First-principles data

According to optB88-vdW on rev-vdW-DF2 geometries, an ordered monolayer of the thiol C10H5F17S (R-SH → RS* + ½ H2, R = 1H,1H,2H,2H-perfluorodecyl) on pristine Pd(111) (grafting density 2.54 molecules/nm², 1 per simulation cell) (remark: not checked against measurements; r2SCAN+rVV10's magnetism here may be an artefact) has a reaction energy per molecule (from the uncoated surface and the gas, negative if favourable) of -2.73 eV. According to r2SCAN+rVV10, the reaction O-AlBr2* + H2O → O-AlBr(OH)* + HBr (co-reactant's ligand exchange; following O-H* + AlBr3 → O-AlBr2* + HBr; the grafted Al is bonded to one O and one OH of the surface) on (101)-oriented alpha-cristobalite SiO2 with a silanol number of 4.9 OH/nm2 (all single silanols) (slab area 1.63 nm² per cell) has a change in the cell's outward dipole (after the step, with any gaseous product gone, from the surface before the step) of -0.01 e Å. According to harmonic transition-state theory on optB88-vdW//rev-vdW-DF2, CH3OH(ads) → CH2OH(ads) + H(ads) on Mo(321) at a CO precoverage of 9.0 nm⁻² (cell cross-section 1.11 nm^2) (remark: the same calculation in rev-vdW-DF2 missed its lab check on clean surfaces' barriers; the layer has a lower arrangement that the search missed; the search may have missed a lower arrangement of the layer; any barrier to entering the layer is left out) has a log10 of the reaction probability per collision from the gas (300 °C, if the layer doesn't block it) of -6.4. According to HSE06 on r2SCAN geometries, an extra Ti atom in amorphous LaAlO3 (charge +1, mean over cells) (remark: not checked against measurements; a learned potential made the glass; charge or spin leaves the guest in some cells; an electronic state is unsure) has a barrier to migrate 10 Å from its lowest site of 2.93 eV. At the PBEsol on HSE06 geometries level, substitutional Co on the Hf site (CoHf) in zircon-type HfSiO4 (charge -1, spin 2, about C2v symmetry, nucleus: O with 1 Si at 1.59 Å and 1 Hf at 2.01 Å, 2.64 Å from the atom with the most spin, mean of 2 alike) shows an isotropic ¹⁷O hyperfine coupling a of -1.07 MHz, an axial ¹⁷O hyperfine coupling b (A∥ = a + 2b) of -1.64 MHz, a quadrupole coupling eQVzz/h of ¹⁷O of -3.02 MHz and a net spin on the atom (in its Voronoi cell) of 0.030 electrons. According to r2SCAN+rVV10, the reaction Zn-O + NH3 → Zn-NH2 + H-O of one molecule with one Zn-O bond in glassy Zn2SiO4 (at one 1.94 Å bond picked as typical, with the attacked Zn bonded to 4 O, and the leaving O to 1 Si and 2 Zn at angles of 106° and 113° to the bond, before the molecule comes) (remark: a learned potential made the glass) has a Bader charge of the attacked Zn of 1.34 e and a Bader charge of the leaving O of -1.47 e. At the HSE06 (relaxed in HSE06) + transition-state theory with r2SCAN prefactors level, interstitial H in amorphous SnO2 (mean over sites) (remark: a learned potential made the glass; not checked against measurements; only 4 of 18 sites gave a value; in r2SCAN it would probably ionise first at some sites; a larger cell would probably lower r2SCAN's barrier at some sites) shows a log10 of the lowest-barrier hop's rate per second (charge -1, from H on metal to a hydroxyl, at 100 °C) of 4.2, a log10 of the lowest-barrier hop's rate per second (charge -1, from H on metal to a hydroxyl, at 250 °C) of 6.8 and a log10 of the lowest-barrier hop's rate per second (charge -1, from H on metal to a hydroxyl, at 400 °C) of 8.3. At the LC-ωPBE-D3(BJ)/SMD//B3LYP-D4 level, the aqueous hydrolysis of the Si-O bond of Si(NH2)2(OH)-OSiH3 (SiON cluster model) assisted by H3PO4 (3 extra explicit H2O, [etchant] = 1 M, associative pathway) (remark: this method missed its lab check) shows a Gibbs energy of the fourth intermediate relative to the separated reactants (adduct, 25 °C) of -69.7 kJ/mol. According to DFT-HSE06, substitutional Cl on the Te site (ClTe) in ZnTe (total magnetic moment 1 μB for q = 0 and 0 μB for q = -1) (remark: one charge is never the lowest (negative U)) has a transition level above valence band (0/-1) of 1.27 eV and a transition level below conduction band (0/-1) of 0.97 eV. At the rev-vdW-DF2 on r2SCAN+rVV10 geometries level, the reaction Ti-O + NH3 → Ti-NH2 + H-O of one molecule with one Ti-O bond in glassy SrTiO3 (mean of representative bonds, n = 3) (remark: the same calculation in r2SCAN+rVV10 missed its lab check on reaction energies; a learned potential made the glass; the search is unsure in glasses with a metal; at some sites the attacked bond doesn't fully break) shows a reaction energy (from the free gas and the empty glass, negative if favourable) of 1.44 eV. According to DFT-r2SCAN, Mg at the Ir(111)/bcc Ta(110) coincidence interface (one solute per 0.77 nm² of interface, lattice-matched at 6:5 surface cells with a 19.5° twist, mismatch strain of 0.8% and -1.3% taken up by Ta) (remark: this method missed its lab check; an idealized interface, with no sites tried inside the Ta; the conductor would break within itself first) has a Rice-Wang change in the work of separation per solute atom (negative if embrittling) (solute on the Ta fracture surface) of 0.51 eV and a change in the work of separation per area (solute on the Ta fracture surface) of 0.11 J/m². At the r2SCAN + one-dimensional multiphonon theory with HSE06 coupling level, substitutional Sr on the Zr site (SrZr) in m-ZrO2 (total magnetic moment 2 μB for q = +2 and 1 μB for q = +1, metastable configuration at q = +1) (remark: the same atoms are lower as another defect; one charge would lose its carrier to a band; the host also self-traps holes; from an extrapolated curve; such values missed their lab check badly, and real capture can be far faster) shows a direct multiphonon capture cross-section at 300 K (hole capture at charge +1) of 7.2e-21 cm². At the r2SCAN + T-matrix and Boltzmann transport level, substitutional Si on the Se site (SiSe) in ZnSe (1×10^20 uncharged defects per cm³, each with 2 unpaired electrons) (remark: this method missed its lab check; leaves out scattering by the defect's spin or reorientation; rough, as its electronic state depends on the k-points) shows a reduction of the lattice thermal conductivity at 300 K of 50 % and an added thermal resistivity at 300 K of 55 m K/kW. According to LDA + Kubo-Greenwood on PBEsol geometries, Zr randomly substituted for Rh in Rh [Fm-3m] (defect-to-lattice-site ratio 2.9:100, frozen ions, orientationally averaged) has a residual resistivity of 8.4 μΩ cm and a residual resistivity per defect concentration of 2.9 μΩ cm per % of sites. According to PBEsol + Landauer transport, Ru substituting for Sc at the Σ3 (112)[1-10] symmetric tilt grain boundary in L12 Al3Sc (0.61 solute atoms per nm²) (remark: the same calculation in r2SCAN missed its lab check on pure metals' clean boundaries; may not be converged) has a specific resistance added to the clean boundary's of 0.22 fΩ m², a specific resistance of 1.96 fΩ m², a mean electron reflection probability of 52.5 % and a Landauer conductance per area of 0.2681 ×10¹⁵ S/m². At the DFT-HSE06 level, W on Hf's site next to interstitial O in HfZrO4 [Pc] (polar orthorhombic phase, Hf and Zr in alternate (001) planes, charge -1, spin 1/2, about C1 symmetry, nucleus: Hf with 7 O at 2.07 to 2.26 Å, 3.6 Å from the atom with the most spin) (remark: hardly checked against measurements for such a metal; the isotropic part lacks core polarization) shows a principal ¹⁷⁷Hf hyperfine value (smallest in size) of 8.95 MHz, a principal ¹⁷⁷Hf hyperfine value (middle in size) of 9.13 MHz and a principal ¹⁷⁷Hf hyperfine value (largest in size) of 10.8 MHz. According to PBEsol ΔSCF on r2SCAN+rVV10 geometries, an N atom (bonded to 2 C and Si) of intact adsorbed SiH2(NMe2)2 on amorphous HfO2 with 6.7 OH groups/nm² (adsorbate coverage of 0.84 per nm²) (remark: not checked against measurements; one small patch, and a learned potential made the glass) has a core-level N 1s binding-energy shift (relative to N bonded to 2 C and Si in gaseous SiH2(NMe2)2) of -0.68 eV. According to PBEsol ΔSCF on r2SCAN+rVV10 geometries, a Cl atom (in Cl5H5HfN3Si2; bonded to Si; Cl-Si 2.04 Å; one of 4 alike) of the adsorbed product of the step Hf-N-H* + Si2Cl6 → Hf-N-Si(SiCl3)Cl2* + HCl (earlier: HfCl4 binds at N-H and loses Cl as HCl, then NH3 replaces the grafted group's Cl with NH2, releasing HCl (three times); SiCl3 = trichlorosilyl) on β-Si3N4(0001) with 6.0 NH2 and 6.0 NH per nm² (coverage 0.67 per nm²) (remark: its lab check passed, but had no case like this; the product may have lower forms) has a core-level Cl 2p3/2 binding energy (from the vacuum level of the adsorbate-free surface, calibrated to one measured line) of 203.33 eV. At the DFT-r2SCAN level, the MoC(0001) surface [P-6m2] (WC-structured slab, 16.9 Å thick, cut with steps, 5.82 by 5.82 Å periodic cell, inter-axis angle 60°) shows a work function of 5.4 eV. Experiment gives MoC (phase not stated) a work function of 3.8 eV. At the CCSD(T)//ωB97X-D3(BJ) level, the gas-phase ion-pair formation e⁻ + BCl2(OSiMe3) → BCl2⁺ + OSiMe3⁻ + e⁻ (remark: not checked against measurements) shows a thermochemical threshold energy at 0 K of 10.85 eV. At the DFT-HSE06 level, the N-H pair (N_O–H_i) in hexagonal La2O3 [P-3m1] (charge +1, spin 1/2, on the O site with 6 La at a mean 2.73 Å, about C1 symmetry, nucleus: La with 6 O at 2.31 to 2.79 Å and 1 N at 2.80 Å, 2.8 Å from the atom with the most spin) (remark: this charge is never the stable one; the isotropic part lacks core polarization) shows a principal ¹³⁹La hyperfine value (smallest in size) of -5.95 MHz, a principal ¹³⁹La hyperfine value (middle in size) of -6.61 MHz and a principal ¹³⁹La hyperfine value (largest in size) of 32.0 MHz. According to DFT-r2SCAN, a Zn atom (bonded to 6 O at 1.97 to 2.37 Å) in amorphous GaZnO_x (Ga/Zn = 2/1) (pristine, quenched model 3) (remark: such values missed their lab check; a learned potential made the glass) has a quadrupole coupling C_Q of ⁶⁷Zn of 12.0 MHz and a field-gradient asymmetry η of 0.50. At the DFT-r2SCAN level, the N-Si pair (NO–SiY) in cubic Y2O3 [Ia-3] (charge +2, C1 symmetry, local vibrational mode: the 4th highest of 5) (remark: its lab check passed, but had no case like this) shows a harmonic wavenumber of 757 cm-1, a harmonic wavenumber (³⁰Si in place of ²⁸Si at the defect's Si) of 754 cm-1, a harmonic wavenumber (¹⁵N in place of ¹⁴N at the defect's N) of 755 cm-1 and a harmonic wavenumber (¹⁸O in place of ¹⁶O at an O 1.68 Å from the defect's Si) of 735 cm-1. According to DFT-HSE06, B on C's site next to B on Si's site in 3C-SiC [F-43m] (3C polytype, charge -1, spin 1/2, about C3v symmetry, nucleus: Si with 4 C at 1.88 to 1.89 Å, 4.79 Å from the atom with the most spin, mean of 3 alike) (remark: the isotropic part lacks core polarization) has a principal ²⁹Si hyperfine value (smallest in size) of -0.67 MHz, a principal ²⁹Si hyperfine value (middle in size) of -0.78 MHz and a principal ²⁹Si hyperfine value (largest in size) of -2.44 MHz.